Simulation summary

Within BEEF-vdW, monoclinic Rb$_{2}$PbCl$_{4}$ in #12 is found to have a formation enthalpy of -1.8 eV per atom. Within hybrid DFT (HSE06), orthorhombic Zn$_{2}$Cd$_{2}$S$_{3}$Se in #25 is found to have a formation enthalpy of -0.8 eV per atom. Within SevenNet-0 (machine-learned potential), tetragonal CuBiTe$_{2}$ in #122 is found to have a formation enthalpy of -0.1 eV per atom. As measured, CuBiTe2 (phase not stated) has a formation enthalpy of -61.3 kJ/mol (298 K, EMF). orthorhombic Ba$_{2}$GaSe in #63 was studied in PET-MAD-S 1.6 (machine-learned potential), where its formation enthalpy equals -1.4 eV per atom. Within GAM, tetragonal V$_{3}$Fe$_{4}$ in #139 (remark: doubtful: it includes the strain energy of another functional's geometry) is found to have a formation enthalpy of 0.0 eV per atom. monoclinic MnPtSe$_{4}$ in #12 was studied in DFT-PBEsol (remark: doubtful: it includes the strain energy of another functional's geometry), where its formation enthalpy equals -0.4 eV per atom. trigonal PtIrCu$_{2}$Al$_{6}$ in #156 was studied in DFT (r2SCAN), where its formation enthalpy equals -0.7 eV per atom. Within SevenNet-0+D3(BJ) (machine-learned potential), monoclinic C$_{6}$H$_{6}$N$_{2}$O$_{4}$Se in #9 is found to have a formation enthalpy of -0.2 eV per atom. Within hybrid DFT (HSE06), tetragonal Ta$_{5}$Mn$_{4}$Fe in #123 is found to have a formation enthalpy of 0.3 eV per atom. Within OFR2, tetragonal HfRhNiZn in #119 is found to have a formation enthalpy of -0.6 eV per atom. trigonal Ta$_{2}$Pt$_{2}$Se$_{5}$Te$_{3}$ in #156 was studied in r²SCAN+rVV10, where its formation enthalpy equals -0.5 eV per atom. hexagonal TiPtAl in #194 was studied in PET-MAD-S 1.6 (machine-learned potential), where its formation enthalpy equals -1.0 eV per atom. rhombohedral Bi$_{4}$SSe$_{3}$Te$_{2}$ in #160 was studied in rev-vdW-DF2, where its formation enthalpy equals -0.3 eV per atom. Within DFT (r2SCAN), trigonal Sb$_{2}$Ga$_{2}$P$_{3}$As in #156 is found to have a formation enthalpy of 0.0 eV per atom. monoclinic Sc$_{2}$CrMnCSi$_{2}$ in #8 (Cm order with 33% unlike pairs) was studied in AM05 (remark: doubtful: it includes the strain energy of another functional's geometry), where its formation enthalpy equals -0.6 eV per atom. trigonal CsK$_{2}$Cl$_{3}$ in #164 was studied in DFT-PBEsol, where its formation enthalpy equals -2.0 eV per atom.